DFT results

Ti4TaRu3Al2 in No. 99 by PET-MAD-S 1.6 (machine-learned potential) (remark: doubtful: it relaxed to a cell whose proportions differ from the given one's by over 8%) -> second-order elastic constant C44 75.76 GPa, Poisson's ratio ν_H in the Hill approximation 0.320, polycrystalline longitudinal sound velocity 5.501 km/s, isotropic aggregate V_S 2.828 km/s, Debye temperature derived from elastic moduli 380.9 K